Simulation summary

- 4H-SiC (P63mc) with Sn on 2.78% of the C sites (1.3×10²¹ cm⁻³), periodic array of neutral dopants, site beside 4 Si (hexagonal), at the undoped r2SCAN lattice, site symmetry 3m, no spin-orbit coupling: DFT (r2SCAN) (remark: not checked against measurements; another form is close in energy, and other methods may prefer it; the valence band edge is ill-defined) calculated mean energy of the third-lowest impurity band in the gap (above the valence band edge) 1.06 eV, calculated bottom of the third-lowest impurity band in the gap (above the valence band edge) 0.700 eV, calculated top of the third-lowest impurity band in the gap (above the valence band edge) 1.35 eV, filling of the third-lowest impurity band in the gap 100 %, share on Sn of the third-lowest impurity band in the gap 33 %, share on Sn's neighbors of the third-lowest impurity band in the gap 20 %